When a neutral Se monovacancy (V_Se) in Pd3Se in No. 1 (32-atom simulation cell, Se-rich chemical potentials) is calculated with DFT-PBEsol, the formation energy is 1.49 eV.
When a neutral S monovacancy (v_S) (site 8 of 8) in VMo2NbS8 in No. 8 (24-atom host supercell, chemical potentials taken from the elemental phases) is calculated with HSE06+D3(BJ) (remark: doubtful: it includes the strain energy of another functional's geometry), the formation energy is 2.59 eV.
When a neutral Mo monovacancy (v_Mo) (next to 4 Mo and 4 V) in V2Mo3 in No. 166 (35-atom simulation cell, Mo-rich chemical potentials) is calculated with PET-MAD-S 1.6 (machine-learned potential), the formation energy is 3.71 eV.
When a neutral Sb-on-As antisite (site 3 of 3) in In8As7Sb in P-4m2 (32-atom cell, from the pure elements) is calculated with DFT-r2SCAN, the formation energy is 0.40 eV.
When a neutral Te monovacancy (V_Te) (site 2 of 4) in Ge3Sb2Se2Te4 in No. 8 (33-atom host supercell, chemical potentials taken from the elemental phases) is calculated with PET-MAD-S 1.6 (machine-learned potential) (remark: doubtful: it includes the strain energy of another functional's geometry), the formation energy is 1.09 eV.
We ran rVV10 on a neutral Te-on-Se antisite defect (Te_Se) (site 6 of 7) in Pt3ZrTeSe7 in No. 156 (36-atom host supercell, chemical potentials taken from the elemental phases) and found that its formation energy is 0.73 eV.
We ran MACE-MPA-0 (machine-learned potential) on a neutral Hf monovacancy (V_Hf) (site 1 of 4) in Hf7C3 in No. 166 (30-atom simulation cell, Hf-rich chemical potentials) and found that its formation energy is 2.46 eV.
When a neutral N vacancy (site 8 of 8) in In6GaAlN8 in Pm (32-atom cell, from the pure elements) is calculated with DFT-r2SCAN, the formation energy is 1.77 eV.
We ran DFT-r2SCAN on a neutral O monovacancy (V_O) (site 1 of 3) in Gd2Si2O7 in No. 12 (33-atom host supercell, chemical potentials taken from the elemental phases) (remark: doubtful: it includes the strain energy of another functional's geometry) and found that its formation energy is 6.17 eV.
We ran DFT (LDA) on a neutral In-on-Sb antisite in In3GaAs3Sb in P1 (32-atom cell, from the pure elements) (remark: doubtful: it includes the strain energy of another functional's geometry) and found that its formation energy is 1.34 eV.
We ran DFT-r2SCAN on a neutral Mg-on-Pd antisite defect (Mg_Pd) in Mg4PdAg2 in No. 166 (28-atom host supercell, chemical potentials taken from the elemental phases) and found that its formation energy is 1.52 eV.
When a neutral O interstitial defect (O_i) in Zr2AgIn in No. 123 (32-atom host supercell, chemical potentials taken from the elemental phases) is calculated with mBEEF (remark: doubtful: it includes the strain energy of another functional's geometry), the formation energy is -3.56 eV.
When a neutral Ta vacancy (next to 2 Ti) in TiTa5Pt2 in P-4m2 (32-atom cell, from the pure elements) is calculated with DFT-HSE06 (remark: doubtful: it includes the strain energy of another functional's geometry), the formation energy is 2.98 eV.
We ran DFT-r2SCAN on a neutral N monovacancy (v_N) (next to 3 Ti, 1 V and 2 Zr) in ZrTi2VN4 in No. 22 (32-atom host supercell, chemical potentials taken from the elemental phases) and found that its formation energy is 3.03 eV.
We ran DFT-PBEsol on a neutral In monovacancy (V_In) (next to 3 As and 1 Sb) in In4Ga3As4Sb3 in No. 8 (42-atom host supercell, chemical potentials taken from the elemental phases) (remark: doubtful) and found that its formation energy is 1.19 eV.
We ran DFT-PBEsol on a neutral Y-on-Pd antisite defect (Y_Pd) (site 2 of 5) in Y3VPd12 in No. 123 (32-atom host supercell, chemical potentials taken from the elemental phases) and found that its formation energy is 0.31 eV.
When a neutral Fe monovacancy (V_Fe) (site 2 of 2) in MnFe6Ga in No. 187 (24-atom host supercell, chemical potentials taken from the elemental phases) is calculated with r2SCAN+rVV10 (remark: doubtful: it includes the strain energy of another functional's geometry), the formation energy is 1.20 eV.
When a neutral As-on-Nb antisite defect (As_Nb) in Nb4CoAs in No. 124 (24-atom host supercell, chemical potentials taken from the elemental phases) is calculated with PET-OMat-S (machine-learned potential), the formation energy is 0.13 eV.
When a neutral La monovacancy (V_La) (10-fold site) in La3Pt2 in No. 148 (30-atom simulation cell, La-rich chemical potentials) is calculated with DFT-HSE06 (remark: doubtful: it includes the strain energy of another functional's geometry), the formation energy is 0.68 eV.
When a neutral N interstitial defect (N_i) in YCu3Al2 in No. 191 (36-atom host supercell, chemical potentials taken from the elemental phases) is calculated with PET-MAD-S 1.6 (machine-learned potential), the formation energy is -0.83 eV.
When a neutral Mg vacancy in Mg3Zn4O7 in R3 (28-atom cell, from the pure elements) is calculated with DFT-PBEsol, the formation energy is 8.28 eV.
When a neutral Y-on-Ga antisite defect (Y_Ga) in YGa2AlN4 in No. 25 (32-atom host supercell, chemical potentials taken from the elemental phases) is calculated with SOGGA (remark: doubtful: it includes the strain energy of another functional's geometry), the formation energy is -1.55 eV.
When a neutral O vacancy in NaLuPd6O8 in Pm-3 (32-atom cell, from the pure elements) is calculated with DFT (LDA) (remark: doubtful: it includes the strain energy of another functional's geometry), the formation energy is 3.86 eV.
When a neutral Al monovacancy (V_Al) (10-fold site) in LaFe4Al8 in No. 139 (26-atom host supercell, chemical potentials taken from the elemental phases) is calculated with DFT-r2SCAN, the formation energy is 2.32 eV.